Calculated properties

compound  system  functional  remark  result
gas-phase reaction Ta(OEt)5 + SiH4 → TaH(OEt)4 + SiH3(OEt)  -  r2SCAN-D4//PBE0-D3(BJ)  not checked against measurements  298 K reaction enthalpy 52.9 kJ mol⁻¹
gas-phase proton-transfer reaction AlH(CH3)2 + N2H4 → Al(NH2NH)(CH3)2 + H2  -  ωB97M-V//ωB97X-D3(BJ)  -  ΔHr(T = 298 K) -88.6 kJ mol⁻¹; Gibbs free energy of reaction at 100 °C and 1 bar -70.7 kJ mol⁻¹; Gibbs free energy of reaction at 200 °C and 1 bar -66.7 kJ mol⁻¹; Gibbs free energy of reaction at 300 °C and 1 bar -63.2 kJ mol⁻¹; Gibbs free energy of reaction at 400 °C and 1 bar -60.0 kJ mol⁻¹
the gas-phase reaction Mg(tBu)2 → MgH(tBu) + Me2C=CH2  -  r2SCAN-D4//PBE0-D3(BJ)  not checked against measurements  298 K reaction enthalpy 60.2 kJ mol⁻¹
gas-phase reaction TiH(OtBu)3 → Ti(OtBu)2 + tBuOH  -  ωB97M(2)//PBE0-D3(BJ)  not checked against measurements  298 K reaction enthalpy 283.7 kJ mol⁻¹
the gas-phase silylation CuCl + SiH2Cl2 → Cu(SiHCl2) + HCl  -  r2SCAN-D4//ωB97X-D3(BJ)  not checked against measurements  ΔHr(T = 298 K) 44.7 kJ mol⁻¹
gas-phase reaction SiF3N(CH3)2 → SiF3N(CH2)(CH3) + H  -  r2SCAN-D4//PBE0-D3(BJ)  not checked against measurements  ΔHr(T = 298 K) 372.5 kJ mol⁻¹
gas-phase reaction SbH2(NMe2) → SbH + HNMe2  -  CCSD(T)//PBE0-D3(BJ)  not checked against measurements  298 K reaction enthalpy 72.4 kJ mol⁻¹
the gas-phase oxidative addition Ir(acac) + HCl → IrH(acac)Cl  acac: acetylacetonate  PW6B95-D3(BJ)//ωB97X-D3(BJ)  the same calculation in ωB97M-V missed its lab check on transition metals' reaction enthalpies  ΔHr(T = 298 K) -243.2 kJ mol⁻¹
gas-phase abstraction Pt(MeCp)(CH3)3 + Cl → Pt(MeCp)(CH2)(CH3)2 + HCl  -  ωB97M-V//ωB97X-D3(BJ)  this method missed its lab check on transition metals' reaction enthalpies  ΔHr(T = 298 K) -13.9 kJ mol⁻¹; Gibbs free energy of reaction at 100 °C and 1 bar -24.1 kJ mol⁻¹; Gibbs free energy of reaction at 200 °C and 1 bar -27.3 kJ mol⁻¹; Gibbs free energy of reaction at 300 °C and 1 bar -30.6 kJ mol⁻¹; Gibbs free energy of reaction at 400 °C and 1 bar -34.0 kJ mol⁻¹
gas-phase reaction SnH3(OEt) → SnH4 + MeCHO  -  ωB97M-V//PBE0-D3(BJ)  not checked against measurements  298 K reaction enthalpy 73.1 kJ mol⁻¹; reaction Gibbs energy, ΔrG, at T = 298 K and p = 1 bar 31 kJ mol⁻¹; reaction Gibbs energy, ΔrG, at T = 500 K and p = 1 bar 1 kJ mol⁻¹; reaction Gibbs energy, ΔrG, at T = 700 K and p = 1 bar -29 kJ mol⁻¹
gas-phase reaction SiF3CH3 → SiF2CH2 + HF  -  RPBE//PBE0-D3(BJ)  not checked against measurements  ΔHr(T = 298 K) 390.4 kJ mol⁻¹
gas-phase reaction ZnMe(NEt2) → ZnHMe + EtN=CHMe  -  CCSD(T)//PBE0-D3(BJ)  not checked against measurements  298 K reaction enthalpy 104.8 kJ mol⁻¹
gas-phase reaction CH3CH(CH3)NCHCHNC(CH2)CH3 → CH3C(CH2)NCHCHNC(CH3)CH3 + H  -  CCSD(T)//PBE0-D3(BJ)  not checked against measurements  ΔHr(T = 298 K) 331.3 kJ mol⁻¹
the gas-phase reaction SbH2(OtBu) → SbH2(OH) + Me2C=CH2  -  ωB97M(2)//PBE0-D3(BJ)  not checked against measurements  298 K reaction enthalpy 64.1 kJ mol⁻¹
the gas-phase reaction BMe2(OiPr) → BMe2(OH) + propene  -  r2SCAN-D4//PBE0-D3(BJ)  not checked against measurements  298 K reaction enthalpy 65.8 kJ mol⁻¹
gas-phase reaction SiF3(NHEt) → SiHF3 + HN=CHMe  -  ωB97M(2)//PBE0-D3(BJ)  not checked against measurements  298 K reaction enthalpy 163.2 kJ mol⁻¹
the gas-phase reaction Sb(NMe2)3 + H2O → Sb(NMe2)2(OH) + HNMe2  -  r2SCAN-D4//PBE0-D3(BJ)  not checked against measurements  298 K reaction enthalpy -31.1 kJ mol⁻¹
gas-phase addition reaction of MoOCl3 with BH3 giving MoH(BH2O)Cl3  -  PBE0-D3(BJ)//ωB97X-D3(BJ) (ωB97X-V for some structures)  not checked against measurements  ΔHr(T = 298 K) -87.7 kJ mol⁻¹
gas-phase oxidative addition Ir(C2H4)(acac) + H2 → IrH2(C2H4)(acac)  acac: acetylacetonate  ωB97M-V//ωB97X-D3(BJ)  this method missed its lab check on transition metals' reaction enthalpies  ΔHr(T = 298 K) -174.4 kJ mol⁻¹; Gibbs free energy of reaction at 100 °C and 1 bar -128.7 kJ mol⁻¹; Gibbs free energy of reaction at 200 °C and 1 bar -116.3 kJ mol⁻¹; Gibbs free energy of reaction at 300 °C and 1 bar -103.8 kJ mol⁻¹; Gibbs free energy of reaction at 400 °C and 1 bar -91.3 kJ mol⁻¹
gas-phase ligand exchange Cu(acac)2 + SiH2Cl2 → Cu(acac)Cl + SiH2ClOC(CH3)(CHC(CH3)(O))  acac: acetylacetonate  PBE0-D3(BJ)//ωB97X-D3(BJ)  not checked against measurements  ΔHr(T = 298 K) 30.9 kJ mol⁻¹
the gas-phase reaction Zn(OiPr)2 + HF → ZnF(OiPr) + iPrOH  -  ωB97M-V//PBE0-D3(BJ)  not checked against measurements  298 K reaction enthalpy -31.0 kJ mol⁻¹; reaction Gibbs energy, ΔrG, at T = 298 K and p = 1 bar -42 kJ mol⁻¹; reaction Gibbs energy, ΔrG, at T = 500 K and p = 1 bar -52 kJ mol⁻¹; reaction Gibbs energy, ΔrG, at T = 700 K and p = 1 bar -62 kJ mol⁻¹
ligand-exchange pathway from WOCl4 + Zn(C2H5)2 to WO(C2H5)Cl3 + Zn(C2H5)Cl in the gas phase  -  PW6B95-D3(BJ)//ωB97X-D3(BJ)  not checked against measurements  ΔHr(T = 298 K) -73.5 kJ mol⁻¹
gas-phase reaction GaH2(NEtMe) → GaH3 + MeN=CHMe  -  ωB97M-V//PBE0-D3(BJ)  not checked against measurements  298 K reaction enthalpy 123.0 kJ mol⁻¹; reaction Gibbs energy, ΔrG, at T = 298 K and p = 1 bar 79 kJ mol⁻¹; reaction Gibbs energy, ΔrG, at T = 500 K and p = 1 bar 48 kJ mol⁻¹; reaction Gibbs energy, ΔrG, at T = 700 K and p = 1 bar 18 kJ mol⁻¹
gas-phase protolysis Si(CH3)3(N(CH3)2) + N2H4 → Si(CH3)3(NHNH2) + HN(CH3)2  -  r2SCAN-D4//ωB97X-D3(BJ)  -  ΔHr(T = 298 K) -3.6 kJ mol⁻¹